Simulation summary

formula, system, method, remark, Φn (P pointing away from the interface) [eV], φBn at the interface where P points from the film into the electrode [eV], Φp (P pointing away from the interface) [eV], hole barrier height for polarization directed toward the interface [eV]
short-circuited Ru(0001)/Hf0.5Zr0.5O2(111)/Ru(0001) capacitor with a polar Pca2_1 film, "6 cation planes thick, ordered alloy, hcp Ru strained to fit the film, abrupt single-domain model, polarization counted from cubic fluorite, with Zr in place of all the outermost cations at its top interface, polarized toward the top interface", HSE06 band edges on the r2SCAN+rVV10 line-up, this method missed its lab check, 2.25, 2.52, 3.49, 3.22
a shorted capacitor of polar (Pca21) Hf0.5Zr0.5O2 (001) between Ti-ended TiN(111) electrodes, "8 cation planes thick, ordered alloy, rock-salt TiN strained to fit the film, abrupt single-domain model, polarization counted from cubic fluorite, with W in place of the metal of the electrode's first plane at its top interface, polarized away from the top interface", TASK on r2SCAN+rVV10 geometries, the same calculation in HSE06 missed its lab check; the film became distorted at an interface, 1.62, 0.52, 3.68, 4.78
a shorted capacitor of polar (Pca21) Hf0.5Zr0.5O2 (001) between RuAl(110) electrodes, "8 cation planes thick, ordered alloy, CsCl-type RuAl strained to fit the film, abrupt single-domain model, polarization counted from cubic fluorite, with 1/2 H added for each outermost cation at its top interface, polarized toward the top interface", RPBE on r2SCAN+rVV10 geometries, the same calculation in HSE06 missed its lab check, 1.45, 1.73, 2.71, 2.43
"w-Al0.86B0.14N(0001) capacitor (Pt(111) electrodes, shorted, V = 0)", "8 cation layers, ordered zigzag chains of the minority cation, mismatch taken up by straining the fcc Pt, abrupt interfaces, no domain walls", RPBE on r2SCAN+rVV10 geometries, the same calculation in HSE06 missed its lab check; an electrode reconstructed, 3.39, 3.36, 1.17, 1.20
"MFM capacitor at V = 0 (film: Pca21 Hf0.5Zr0.5O2 (001), both electrodes: TaN (111) with Ta termination)", "film 8 cation planes thick, ordered alloy, rock-salt TaN strained in-plane to the film, abrupt one-domain model, polarization measured against cubic fluorite, O depleted by 1/2 per outermost cation at the top interface, polarization away from the top interface", RPBE on r2SCAN+rVV10 geometries, the same calculation in HSE06 missed its lab check; an electrode reconstructed, 1.12, 1.66, 3.05, 2.51
WZ Al0.67Sc0.33N(0001) between (0001)-oriented ruthenium plates with no voltage across them, "8 cation planes thick, ordered alloy with zigzag chains of the rarer cation, hcp Ru strained to fit the film, abrupt single-domain model, with 1 N added for each outermost cation at its top interface, polarized away from the top interface", LDA on r2SCAN+rVV10 geometries, the same calculation in HSE06 missed its lab check, 2.03, 1.25, 0.53, 1.31
a shorted capacitor of wurtzite Al0.67Sc0.33N (0001) on Ti-ended TiN(111) and under W(110), "8 cation planes thick, ordered alloy with zigzag chains of the rarer cation, rock-salt TiN and bcc W strained to fit the film, abrupt single-domain model, polarized away from the top interface", PBEsol with a finer k-mesh on r2SCAN+rVV10 geometries, the same calculation in HSE06 missed its lab check; the bottom electrode is strained by up to 5.6%, 0.81, 1.51, 2.09, 1.39
a shorted capacitor of wurtzite Al0.67Sc0.33N (0001) between Mo(110) electrodes, "8 cation planes thick, ordered alloy with zigzag chains of the rarer cation, bcc Mo strained to fit the film, abrupt single-domain model, with 1/3 N added for each outermost cation at its top interface, polarized toward the top interface", LDA on r2SCAN+rVV10 geometries, the same calculation in HSE06 missed its lab check, 0.78, 1.25, 2.03, 1.56
hexagonal wurtzite Ga0.67Sc0.33N(0001) slab between the Hf-terminated (111) surfaces of two HfN electrodes shorted together, "film thickness 8 cation layers, ordered zigzag chains of the minor cation, B1-HfN constrained to the film's in-plane lattice, one domain", PBEsol on r2SCAN+rVV10 geometries, the same calculation in HSE06 missed its lab check; an interface reacted; sensitive to the k-mesh, 1.15, 0.89, 1.84, 2.10
"MFM capacitor at V = 0 (film: Pca21 Hf0.5Zr0.5O2 (001), both electrodes: IrO2 (100) with O termination)", "8 cation planes thick, ordered alloy, rutile IrO2 strained to fit the film, abrupt single-domain model, polarization counted from cubic fluorite, with 1 O added for each outermost cation at its top interface, polarized away from the top interface", HSE06 band edges on the r2SCAN+rVV10 line-up, this method missed its lab check; the film became distorted at an interface, 4.30, 2.26, 1.48, 3.52
shorted capacitor of tetragonal (P4mm) BaTiO3 (001) between Ru(0001) electrodes, "11 cation planes thick, ending in BaO, hcp Ru strained to fit the film, single domain", LDA on r2SCAN+rVV10 geometries, the same calculation in HSE06 missed its lab check; an interface reacted, 0.37, 0.47, 1.41, 1.30
hexagonal wurtzite ZnO(0001) slab between the O-terminated (101) surfaces of two IrO2 electrodes shorted together, "8 cation planes thick, rutile IrO2 strained to fit the film, abrupt single-domain model", PBEsol with a finer k-mesh on r2SCAN+rVV10 geometries, "the same calculation in HSE06 missed its lab check; sensitive to spin; a band edge is near the Fermi level in r2SCAN+rVV10, so carriers may spill into the film", 0.28, -0.31, 0.44, 1.02
"MFM capacitor at 0 V (ferroelectric: tetragonal P4mm BaTiO3 (001), both electrodes: Al (001))", "16 cation planes thick, ending in TiO2 below and BaO above, fcc Al strained to fit the film, started as one domain, polarized away from the top interface", LDA on r2SCAN+rVV10 geometries, "the same calculation in HSE06 missed its lab check; an electrode reconstructed; carriers spilled into the film in r2SCAN+rVV10, so barriers and fields reflect a pinned band edge, not the interface", -0.45, -0.15, 2.21, 1.91
a shorted capacitor of polar (Pca21) Hf0.5Zr0.5O2 (111) between Pt(111) electrodes, "6 cation planes thick, ordered alloy, fcc Pt strained to fit the film, abrupt single-domain model, polarization counted from cubic fluorite, with Nb in place of all the outermost cations and 1/2 O added for each outermost cation at its top interface, polarized away from the top interface", PBEsol with a finer k-mesh on r2SCAN+rVV10 geometries, the same calculation in HSE06 missed its lab check; an electrode reconstructed, 1.74, 2.13, 2.25, 1.86
short-circuited Mo(110)/ZrO2(001)/Mo(110) capacitor with a polar Pca2_1 film, "8 cation planes thick, bcc Mo strained to fit the film, abrupt single-domain model, polarization counted from cubic fluorite, with 1/2 H added for each outermost cation at its top interface, polarized toward the top interface", HSE06 band edges on the r2SCAN+rVV10 line-up, this method missed its lab check, 1.83, 1.73, 3.73, 3.83
"w-Al0.67Sc0.33N(0001) capacitor (Pt(111) electrodes, shorted, V = 0)", "8 cation planes thick, ordered alloy with zigzag chains of the rarer cation, fcc Pt strained to fit the film, abrupt single-domain model, with Hf in place of all the outermost cations at its top interface, polarized toward the top interface", TASK on r2SCAN+rVV10 geometries, the same calculation in HSE06 missed its lab check, 2.06, 1.38, 1.62, 2.30